r2SCAN predicts that PbSi₅Ge₆ (space group P3m1, trigonal) (at 1 GPa) has a DOS within ~0.4 eV of EF of 0.137 states/eV per atom. optB88-vdW gives La3Te4 (space group I-43d) a DOS within ~0.4 eV of EF of 0.878 states/eV per atom. r2SCAN+rVV10 gives TaCoSe5 (space group Cmcm) a DOS within ~0.4 eV of EF of 0.566 states/eV per atom. HSEsol gives CrMoB₄ (space group P6/mmm, hexagonal) a DOS within ~0.4 eV of EF of 0.232 states/eV per atom, a spin polarization ratio near the Fermi energy of 17.35 % and a largest atomic spin magnetic moment of 2.453 μ_B. HSE06 gives LaCu₃O₄ (space group Pm3̄n, cubic) a DOS within ~0.4 eV of EF of 0.307 states/eV per atom. PBEsol predicts that TiW₃Si₂C₆ (space group P3m1, trigonal) (remark: doubtful: the average over energy may be far from the value at the Fermi level itself, and can even change the other way) has a DOS within ~0.4 eV of EF of 0.378 states/eV per atom. r2SCAN gives CrWN2 (space group Cm) (-2.25% biaxial strain in the (001) plane, other dimensions held) a DOS within ~0.4 eV of EF of 0.350 states/eV per atom and a largest atomic spin magnetic moment of 2.723 μ_B. SCAN predicts that V₃MnGa₂C₂ (space group P3m1, trigonal) has a DOS within ~0.4 eV of EF of 0.455 states/eV per atom, a spin polarization ratio near the Fermi energy of -19.47 % and a largest atomic spin magnetic moment of 2.853 μ_B. r2SCAN predicts that TaPbC₂ (space group P3m1, trigonal) has a DOS within ~0.4 eV of EF of 0.315 states/eV per atom. PBEsol gives Sr₃CaAu₆Ag₂ (space group F222, orthorhombic) (at 0.5 GPa) a DOS within ~0.4 eV of EF of 0.348 states/eV per atom. PBEsol predicts that Nb₄W₂Si₃Ge (space group Amm2, orthorhombic) has a DOS within ~0.4 eV of EF of 0.600 states/eV per atom. r2SCAN gives Si₃C₂Sn (space group P3m1, trigonal) (-0.75% (0001) biaxial strain) a DOS within ~0.4 eV of EF of 0.115 states/eV per atom, an energy relative to the unstrained structure of 1.614 meV atom⁻¹ and a mean in-plane normal stress in the tension-positive convention of -2.278 GPa. r2SCAN predicts that Mg₃PbH₂ (space group Cmcm, orthorhombic) has a DOS within ~0.4 eV of EF of 0.073 states/eV per atom, a shear modulus (VRH average) of 25.61 GPa, an aggregate Young's modulus Y (VRH) of 65.50 GPa, a νH of 0.279, a longitudinal wave speed cL in a polycrystal of 4.139 km s⁻¹ and a polycrystalline shear wave velocity of 2.292 km s⁻¹. r2SCAN gives Sn₅SiGe₆ (space group P3m1, trigonal) (-1% (0001) biaxial strain) a DOS within ~0.4 eV of EF of 0.059 states/eV per atom, an energy relative to the unstrained structure of 2.643 meV atom⁻¹ and a mean in-plane normal stress in the tension-positive convention of -1.409 GPa. r2SCAN+SOC gives NbMo₂Pt₂Si₆ (space group Cm, monoclinic) a DOS within ~0.4 eV of EF of 0.466 states/eV per atom. PBEsol predicts that Ag3AlB8 (space group P6/mmm) has a DOS within ~0.4 eV of EF of 0.233 states/eV per atom. HISS gives Pd₅Ag₂Cu₂Sn₃ (space group Imm2, orthorhombic) (under uniaxial strain of -1.2% in the [001] direction) a DOS within ~0.4 eV of EF of 0.277 states/eV per atom. LDA gives SrLa₃Mg₄ (space group P4/mmm, tetragonal) a DOS within ~0.4 eV of EF of 1.093 states/eV per atom. PBEsol gives CsRbCd2SbAs (space group Amm2) a DOS within ~0.4 eV of EF of 0.092 states/eV per atom and a configurational energy (Imm2 ordering taken as zero) of -3.331 meV atom⁻¹. HSE06 predicts that Ca₂CoNi₃ (space group C2/m, monoclinic) (under uniaxial strain of +3.6% in the [010] direction) has a DOS within ~0.4 eV of EF of 0.330 states/eV per atom, a spin polarization ratio near the Fermi energy of -18.39 % and a largest atomic spin magnetic moment of 1.924 μ_B. HSE06 predicts that La3Pd4Cu4 (space group Immm) has a DOS within ~0.4 eV of EF of 0.362 states/eV per atom. PBEsol gives Sr3Rh7Cu2 (space group R-3m) (at 10 GPa) a DOS within ~0.4 eV of EF of 1.083 states/eV per atom. PBEsol gives TaV₂Mo₂Si₁₀ (space group I4/mmm, tetragonal) a DOS within ~0.4 eV of EF of 0.290 states/eV per atom. PBEsol predicts that La₄CoNi₃O₁₀ (space group P1̄, triclinic) has a DOS within ~0.4 eV of EF of 0.379 states/eV per atom, a spin polarization ratio near the Fermi energy of -61.34 % and a largest atomic spin magnetic moment of 1.107 μ_B.